DFT results

gaseous SeCl(OMe) by PBE0-D3(BJ) → Se-Cl distance (centre to ligand) 2.168 Å, Se-O distance (centre to ligand) 1.763 Å, intrinsic atomic orbital charge on the central Se 0.53 e, Bader charge on the central Se 0.82 e
gaseous SeCl(NHMe) by PBE0-D3(BJ) → Se-Cl distance (centre to ligand) 2.215 Å, Se-N distance (centre to ligand) 1.776 Å, intrinsic atomic orbital charge on the central Se 0.42 e, Bader charge on the central Se 0.71 e